- cubic aluminum in Fm-3m, S$_{i}$, most stable site, S next to 4 Al: r2SCAN d$_{min}$(S-Al) 2.20 Å, d(S–nearest ideal Al site) 1.72 Å